Calculated properties

Compound & Space group & System & Method & Remark & Result \\
\hline
H transfer to the surface (SiH$_{3}$Cl* → SiH$_{2}$Cl* + H*) on the Si-terminated TaSi$_{2}$(10$\bar{1}$2) slab with a preadsorbed F layer of 15.7 atoms nm⁻² & - & in-plane cell area 1.53 nm² & rev-vdW-DF2 & the layer has a lower arrangement that the search missed; the surface itself rearranges; counts from the reactant's rearranged layer; the top may be too high, as its layer is in a higher form than the reactant's; the search may have missed a lower arrangement of the layer; may include a further rebuilding of the surface; the saddle is mainly another motion than the bond's breaking & Si–H distance in the transition state, breaking bond 1.58 Å; magnitude of the imaginary frequency at the transition state in the rigid-slab approximation 53 cm-1; net QTAIM charge on the adsorbate in the transition state 0.05 e; zero-point energy correction to the forward activation energy -0.01 eV \\
cation-codoped polar orthorhombic HfO$_{2}$ containing Y (6.25% of cation sites) and Ta (6.25% of cation sites) & - & 0% biaxial strain relative to the polar phase's (001) plane, lowest-energy orientation for this phase, one Hf$_{28}$Y$_{2}$Ta$_{2}$O$_{64}$ SQS cell & HSE06 on r2SCAN+rVV10 geometries & not checked against measurements & highest occupied level relative to that of the polar Pca2_1 film, aligned at the anions 0.00 eV; ΔE$_{CBM}$ vs polar Pca21 film (anion alignment) 0.00 eV \\
rutile germanium(IV) oxide & P4$_{2}$/mnm & Hf$_{\mathrm{Ge}}$ center & DD-RSH-CAM & a further charge may be stable & single stable charge state of the dopant 0.00 e \\
Si(110), with one H on each top Si atom & - & etch step F(g) → F (on the site's neighbour Si), with the surface's Si-Si (the named bond) parted (the first reaction of F• near the Si-Si chain bond of (*Si)(*SiH)SiF2; once the site has reacted with 1 HF), 1.25 nm² cell & rev-vdW-DF2//r2SCAN+rVV10 & not checked against measurements & product energy relative to the separated reactants -3.49 eV \\
polar orthorhombic (Pca21) ZrO2 with La on 6.25% of the cation sites and Nb on 6.25% of the cation sites & - & clamped to the polar phase's (001) plane at -2% biaxial strain, in its own lowest orientation, one quasi-random Zr28La2Nb2O64 cell & r2SCAN+rVV10 & not checked against measurements & calculated E$_{gap}$ (counting any defect levels) 3.53 eV \\
SiF(CH$_{3}$)$_{2}$* dissociation into SiFCH$_{3}$* and CH$_{3}$* on Pt(111) & - & - & harmonic transition-state theory on RPBE//rev-vdW-DF2 & - & log10 of the forward rate coefficient in s⁻¹ at 200 °C 5.9; log10 of the forward rate coefficient in s⁻¹ at 300 °C 7.0; log10 of the forward rate coefficient in s⁻¹ at 400 °C 7.8; log10 k$_{b}$ (s⁻¹ per site, unit coverages) at 300 °C 2.7 \\
polar o-Hf$_{0.5}$Zr$_{0.5}$O$_{2}$ with 6.25% of the cations replaced by Tb and 1.56% of the O sites left vacant as compensation & - & 0 GPa, one Hf$_{15}$Zr$_{15}$Tb$_{2}$O$_{63}$ quasirandom supercell, spatially uniform +P to −P switching, cross-plane oxygen motion through Pbcm & DFT (LDA) & not checked against measurements & barrier height for polarization switching 143.5 meV per formula unit; relative energy of the reversed state (initial state = 0, dopants not redistributed) 3.3 meV per formula unit; spontaneous polarisation along c, taken as half the switched charge 66.2 μC/cm2 \\
wurtzite GaN & P63mc & S on N's site next to a vacancy of Ga, charge +1, spin 3/2, about C3v symmetry, nucleus: N with 4 Ga at 1.94 to 1.96 Å, 2.98 Å from the atom with the most spin, mean of 6 alike & r2SCAN on HSE06 geometries & the ground state is unsure & ¹⁴N NQCC -0.07 MHz; N↑ − N↓ in the atom's Voronoi cell 0.041 electrons \\
the gas-phase oxidative addition IrH(PF3)3 + HCl → IrH2Cl(PF3)3 & - & - & PW6B95-D3(BJ)//ωB97X-D3(BJ) & the same calculation in ωB97M-V missed its lab check on activation energies & ΔH‡(298 K) relative to separated reactants on the singlet surface 5.7 kJ mol⁻¹ \\
polar orthorhombic (Pca21) Hf0.5Zr0.5O2 with Ba on 6.25% of the cation sites and Ta on 12.5% of the cation sites & - & stress-free, one quasi-random Hf13Zr13Ta4Ba2O64 cell, lowest unconstrained path found for polarization reversal in 32 formula units & HSE06 on r2SCAN+rVV10 geometries & the saddle is unconfirmed & calculated E$_{gap}$ (at the transition state) 5.19 eV \\
amorphous In-Ga-Zn oxide (In:Ga:Zn = 2:3:1) & - & metal with a share of the trapped electrons at interstitial H (charge -1; with two electrons trapped on metals) & HSE06 on r2SCAN geometries & such values missed their lab check, which had only other elements; a learned potential made the glass; some sites may ionize in a larger cell; some sites aren't minima in HSE06; some sites include a lasting rearrangement of the glass; most sites are probably less stable than at charge +1 & mean magnitude of the ¹¹⁵In quadrupolar coupling constant C_Q over 33 sites where that atom is In 294 MHz; lowest absolute value of C_Q(¹¹⁵In) across 33 sites occupied by indium 136 MHz; upper end of the range of ¹¹⁵In C_Q magnitudes at 33 indium sites 532 MHz; site-to-site variation in the absolute ¹¹⁵In quadrupole coupling constant C_Q (1σ, 33 indium sites) 90 MHz; average magnitude of C_Q = e²qQ/h for ¹¹⁵In over the 7 sites with In–O coordination number 3 302 MHz; average magnitude of C_Q = e²qQ/h for ¹¹⁵In over the 22 sites with In–O coordination number 4 296 MHz \\
(110) face of AlAs, otherwise bare & - & reaction H* + H* → H2(g) (recombinative desorption) at two top atoms that face each other across a trough (Al-H and As-H), in-plane supercell area of 1.36 nm² & r2SCAN+rVV10 & - & Δμ$_{z}$ per cell at the TS relative to the surface before reaction (z along the outward normal) 0.06 e Å; change in outward dipole moment per cell from the pre-reaction to the post-reaction surface (any gaseous product removed) 0.04 e Å \\
reaction MoH2(EtCp)2* → MoH2(cyclo[C(CHCH3)CHCHCHCH])(EtCp)* + H* on Mo(110) precovered with 1.7 (EtCp) per nm² & - & in-plane cell area 1.75 nm² & harmonic transition-state theory on RPBE//rev-vdW-DF2 & an adsorbate's ring lies on the surface, and has nearly left its metal; may be too fast, as any rise to the separated fragments isn't counted & log10 of the forward rate coefficient in s⁻¹ at 200 °C 2.2; log10 of the forward rate coefficient in s⁻¹ at 300 °C 4.1; log10 of the forward rate coefficient in s⁻¹ at 400 °C 5.5 \\
the transition state of the gas-phase insertion GeCl4 + SiHCl → GeCl3SiHCl2 & - & singlet path & ωB97X-D3(BJ) & - & breaking Ge–Cl bond length 2.20 Å; Mayer bond index of the breaking Ge···Cl bond 0.82; d(Ge–Si) of the forming bond 2.83 Å; Mayer bond order (MBO) of the Ge–Si bond being formed 0.39; d(Si–Cl) of the forming bond 2.58 Å; Mayer bond order (MBO) of the Si–Cl bond being formed 0.41 \\
gaseous CFClI2 & - & name: chlorofluorodiiodomethane & binary-encounter-Bethe (BEB) theory on G0W0 levels//ωB97X-D3(BJ) & this method missed its lab check & σ$_{max}$ (total electron-impact ionization) 16.4 Å² \\
h-BN & P63/mmc & B on N's site, at the measured lattice, charge +1, spin 1/2, about C1 symmetry, nucleus: B with 3 N at 1.44 to 1.47 Å, 4.14 Å from the atom with the most spin & DFT-HSE06 & the state is in doubt & C$_{Q}$(¹¹B) 3.62 MHz; η$_{Q}$ 0.13; N↑ − N↓ in the atom's Voronoi cell 0.010 electrons; spin-up minus spin-down s occupation in the atom's PAW sphere 0.002 electrons; integrated p spin density inside the atomic PAW sphere 0.007 electrons \\
beta-Ga2O3 & C2/m & Li on Ga's site next to a vacancy of O, on the Ga site with 4 O neighbours at a mean 1.84 Å and the O site with 3 Ga neighbours at a mean 1.91 Å, net spin 2 μB at charge +2 and 1 μB at charge +1 & HISS & such values missed their lab check & photon energy of vertical emission on electron capture at charge +2, if radiative 2.64 eV \\
H-decorated N vacancy close to the interface of Si$_{2}$N$_{2}$O on Si(001) & - & located in Si, interface 1 at a distance of 0.2 Å & DFT-HSE06 & one site in one model; the defect moves or rebonds away from this site; includes a wider rearrangement of the stack; not checked against measurements & E$_{B}$ for H relative to H_i 4.5 Å into a-Si$_{2}$N$_{2}$O (E$_{F}$ at Si VBM, E$_{B}$ > 0 bound) -1.16 eV; energy gained by binding H, relative to interstitial H 4.5 Å into a-Si$_{2}$N$_{2}$O, for E$_{F}$ at the centre of the Si gap -0.04 eV; E$_{bind}$(H) referenced to H interstitial 4.5 Å deep in a-Si$_{2}$N$_{2}$O, E$_{F}$ = E$_{C}$ of Si, positive for binding 0.25 eV \\
hexagonal La2O3 & P-3m1 & N on O's site next to interstitial H, charge +1, spin 1/2, on the O site with 6 La at a mean 2.73 Å, about C1 symmetry, nucleus: La with 6 O at 2.32 to 2.76 Å and 1 N at 2.80 Å, 2.8 Å from the atom with the most spin & DFT-HSE06 & this charge is never the stable one & N↑ − N↓ in the atom's Voronoi cell -0.005 electrons; integrated p spin density inside the atomic PAW sphere -0.001 electrons; d-projected spin magnetization within the atom's PAW sphere -0.002 electrons \\
gas-phase ligand exchange MoHCp(CO)3 + SiH3N(CH3)2 → Mo(N(CH3)2)Cp(CO)3 + SiH4 & - & - & transition-state theory with Eckart tunneling on PW6B95-D3(BJ)//ωB97X-D3(BJ) & not checked against measurements; part of the path wasn't followed, so the barrier may be higher & log10 of the high-pressure-limit rate constant (cm³ molecule⁻¹ s⁻¹) at 100 °C -49.4; log10 of the high-pressure-limit rate constant (cm³ molecule⁻¹ s⁻¹) at 200 °C -42.4; log10 of the high-pressure-limit rate constant (cm³ molecule⁻¹ s⁻¹) at 300 °C -37.8; log10 of the high-pressure-limit rate constant (cm³ molecule⁻¹ s⁻¹) at 400 °C -34.6 \\
ferroelectric orthorhombic hafnium(IV) oxide & - & (Zr$_{\mathrm{Hf}}$ + Ti$_{\mathrm{Hf}}$) complex, charge -2, spin 1, about C1 symmetry, nucleus: Hf with 7 O at 2.06 to 2.22 Å, 3.45 Å from the atom with the most spin & DFT-HSE06 & hardly checked against measurements for such a metal; the electron may be partly the host's own; the isotropic part lacks core polarization & ¹⁷⁷Hf isotropic hyperfine parameter a$_{iso}$ 3.70 MHz; dipolar ¹⁷⁷Hf hyperfine coupling constant T (A∥ = a$_{iso}$ + 2T) -0.14 MHz \\
zincblende gallium monoarsenide & - & Ir$_{\mathrm{i}}$ center, charge -1, atom: Ga with 1 Ir at 2.38 Å and 4 As at 2.38 to 2.79 Å, 2.4 Å from the defect & r2SCAN ΔSCF & such values missed their lab check, which had only other elements; one k-point can split like atoms by about 0.3 eV & E$_{B}$(Ga 2p) − E$_{B}$(Ga 2p, perfect crystal) -0.62 eV; initial-state Ga 2p binding-energy shift with respect to the pristine crystal -0.51 eV; core-hole screening component of the gallium 2p XPS chemical shift vs. the defect-free crystal -0.11 eV \\
Sb/TaC(100) (single adatom, bare surface) & - & - & r2SCAN+rVV10 & not checked against measurements & energy of adsorption from the free atom (negative for stable adsorption) -3.285 eV \\
amorphous Ga-Zn oxide (Ga:Zn = 5:1) & - & O atom (bonded to 3 Ga; 3.22 Å from the defect) at an O vacancy (charge +2; the missing O was bonded to 3 Ga; nearest metals Ga at 2.0 Å, Ga at 2.1 Å, Ga at 2.7 Å, Ga at 2.9 Å and Ga at 3.3 Å) & LAK on r2SCAN geometries & such values missed their lab check; a learned potential made the glass; includes a lasting rearrangement of the glass & oxygen-17 quadrupolar coupling C_Q 5.37 MHz \\
amorphous In-Ga-Zn-O (In:Ga:Zn = 1:1:4) & - & O atom (bonded to 1 In, 1 Ga and 2 Zn; 2.81 Å from the defect) at an O vacancy holding one H (charge +1; as H on metal; the missing O was bonded to 1 Ga and 2 Zn; nearest metals Ga at 1.8 Å, Zn at 2.1 Å, Zn at 2.8 Å, Zn at 3.2 Å and Zn at 3.3 Å) & DFT-r2SCAN & not checked against measurements; a learned potential made the glass; without the cell's charged background, about 0.2 eV higher per unit of positive charge; with the core hole its sign may differ & initial-state O 1s core-level shift (CLS) from the mean O binding energy in the defect-free film 0.55 eV; initial-state O 1s core-level binding energy shift relative to the same atom in the defect-free structure 0.15 eV \\
carbon interstitial (C_i) in the vicinity of the SiO$_{2}$–4H-SiC(1$\bar{1}$00) interface & - & 2.4 Å into 4H-SiC from interface 1, configuration with 1 C + 2 Si neighbours in the +2 state and 1 C + 3 Si in the -2 state & DFT-HSE06 & one site in one model; the defect moves or rebonds away from this site & net magnetic moment (spin only) in charge state 0 0.00 Bohr magnetons; shortest interatomic distance from the C atom to a bonded neighbor, C, charge state 0 1.528 Å; IAO partial charge on C (charge state 0) -0.81 e \\
pristine Ir(111) & - & band of the symmetric Ru-C stretch of CH bonded to two C and Ru (one mode per cell) at the reacting site after the step RuCp2 → Ru(C5H5)* + C5H5*, in-plane cell area of 1.0 nm² & rev-vdW-DF2 & not checked against measurements; the product may have lower forms & absolute IR intensity A per cell (E-field perpendicular to the surface) 1.1 km/mol \\
layer-ordered wurtzite AlN with Y on 8.33% of cation sites, filling one basal plane after the next adjacent one & - & Al$_{44}$Y$_{4}$N$_{48}$ cell at zero stress, uniform ferroelectric switching through the h-BN-like structure & DFT-PBEsol & the same calculation in r2SCAN+rVV10 missed its lab check; real films switch at far lower fields & intrinsic switching field from the maximum slope of the energy path, forward 25.3 MV/cm; E$_{c}$ (intrinsic, max. path slope, backward) 25.2 MV/cm \\
wurtzite GaN with Ca on 16.7% of the cation sites and Si on 16.7% of the cation sites & - & (0001) film at 0% biaxial strain, one quasi-random Ga32Ca8Si8N48 cell, single domain & DFT (LDA) & the same calculation in r2SCAN+rVV10 missed its lab check & effective piezoelectric coefficient d$_{33}$,f of a clamped film along the film normal 3.06 pm/V \\
otherwise H-passivated 3C-SiC(001)-2×1 & - & reaction BH2* → BH* + H* (decomposition of an adsorbed fragment; the group's H moves to a surface Si atom that is bonded to its site) at the two atoms of one dimer (Si-BH2 and bare Si), A = 1.52 nm² per surface cell & RPBE//r2SCAN+rVV10 & r2SCAN+rVV10 missed its lab check on barriers; other bonds change too; the surface rearranged as it relaxed & activation energy 0.86 eV; reverse activation energy 0.96 eV \\
bare Cu(111) surface & - & C atom (bonded to 2 H, C and In) of intact adsorbed (3-dimethylaminopropyl)dimethylindium, surface coverage 1.14 nm⁻² & r2SCAN ΔSCF on r2SCAN+rVV10 geometries & its lab check passed, but had no case like this; partly dissociated, with a bond stretched by over 18%; at best metastable, as a reacted form is lower & binding energy of the C 1s photoemission line (zero at the Fermi level, calibrated using one measured line) 282.95 eV \\
a-Al$_{2}$O$_{3}$ with OH coverage of 7.2 nm⁻² & - & C atom (bonded to 3 H and N; one of 8 alike) of intact adsorbed Zr(NMe2)4, surface coverage 0.45 nm⁻² & r2SCAN+rVV10 & one small patch, and a learned potential made the glass; the surface is metastable, as it has a lower form; at best metastable, as a reacted form is lower & smallest bonded C–H distance 1.09 Å; longest C–H bond length 1.10 Å; d(C–N) 1.47 Å; perpendicular height above the outermost heavy atom of the adsorbate-free substrate 0.5 Å \\